Computed values

When trigonal InGa7Se8 [P3m1] ((0001) biaxial strain, ε = -3%) is calculated with PBE+D3(BJ), the strain energy E_s is 15.94 meV per atom and the mean in-plane normal stress in the tension-positive convention is -3.549 GPa.